crystal	symmetry	case	functional	remark	ΔE_sub [eV]
Sr4Nb3O10	I4/mmm	Ba substituting for Sr (9-fold site), 1 in 8	r²SCAN+SOC	doubtful: it includes the strain energy of another functional's geometry	0.24
Ti4CoSn	P4/mcc	Al substituting for Sn, 1 in 4	SevenNet-l3i5 (machine-learned potential)	-	-0.52
orthorhombic B4P2AsSb	Pmm2, no. 25	Ge at the B position (GeB) (next to 2 P and 2 Sb), 1/16 substitution	DFT (r2SCAN)	-	2.56
tetragonal Nb4N5	I4/m, no. 87	B at the N position (BN) (4-fold site), 1/20 substitution	DFT (r2SCAN)	-	2.95
monoclinic MgCd5Te6	P2, no. 3	Zn at the Cd position (ZnCd) (site 3 of 3), 1/10 substitution	hybrid DFT (HSE06)	doubtful: it includes the strain energy of another functional's geometry	0.03
cubic RbVN2	Fd-3m, no. 227	As at the N position (As_N), 1/16 substitution	DFT (r2SCAN)	doubtful: the cell's symmetry or starting geometry may have kept it from a lower structure	1.96
tetragonal CaRhGa3	I4mm, no. 107	Al at the Ga position (AlGa) (8-fold site), 1/15 substitution	MACE-MPA-0 (machine-learned potential)	-	-0.17
SrAg2S2	Fddd	K substituting for Sr, 1 in 6	OFR2	doubtful: it includes the strain energy of another functional's geometry	2.97
beta-YPS	-	Pt at the Si position (PtSi), 1/6 substitution	hybrid DFT (HSE06)	-	10.71
NiAs-type aluminium arsenide	-	vanadium at the Al position, 1/36 substitution	DFT (r2SCAN)	-	-0.37
A15 Ti3Ir	-	Au at the Ir position (AuIr), 1/8 substitution	DFT (r2SCAN)	-	0.87
monoclinic Nb6O	C2/m, no. 12	N at the O position (NO), 1/4 substitution	hybrid DFT (HSE06)	-	1.29
monoclinic MgNi2Cu3	C2/m, no. 12	Pt at the Cu position (PtCu), 1/18 substitution	DFT (r2SCAN)	doubtful: it includes the strain energy of another functional's geometry	-1.00
orthorhombic La2Pd4As3Te	C222, no. 21	Si at the As position (SiAs) (5-fold site), 1/9 substitution	DFT (r2SCAN)	-	-0.10
K2NiF4-type Ca2SiO4	I4/mmm	Pb substituting for Si, 1 in 5	DFT-PBEsol	-	8.56
triclinic Ti2TaAl9	P-1, no. 2	Si at the Al position (SiAl) (site 3 of 4), 1/18 substitution	PET-MAD-S 1.6 (machine-learned potential)	-	0.10